DFT results

[r2SCAN] alpha-Bi2O5Se (space group Aem2) (remark: signs depend on the cell's orientation): second-harmonic coefficient (d32) = 1.66 pm/V, second-harmonic coefficient (d31) = -0.99 pm/V, second-harmonic coefficient (d33) = 0.87 pm/V